When α-ytterbium dihydride (-2% uniaxial strain along [100]) is calculated with hybrid DFT (HSE06) (remark: 4f levels left out), the computed smallest direct gap is 4.939 eV.
We ran DFT-PBEsol on ZrRu3C (Pm-3m) and found that its lattice constant a is 4.047 Å, its density is 10.19 g/cm³, its mean distance to the nearest neighbour is 2.191 Å, its shortest distance from Ru to its first shell of neighbours is 2.023 Å and its longest distance from Ru to its first shell of neighbours is 2.023 Å.